1. tetragonal NbPt8 (I4/mmm): HSE electronic DOS in a window of about ±0.4 eV centered on the Fermi energy 0.656 states/eV per atom
2. Cs2NaTlF6 (Fm-3m), neutral Na interstitial, 40-atom cell, from the pure elements: r2SCAN+D3(BJ)-ATM E_form -0.04 eV
3. trigonal RhCu2 (0001) (P-3m1), slab thickness = 18.8 Å: BLYP (remark: doubtful: it includes the strain energy of another functional's geometry) surface energy γ 1.02 J m⁻²
4. orthorhombic WRh3 (100) (Pmmn), slab thickness = 8.6 Å: HSE theoretical energy band gap 0.00 eV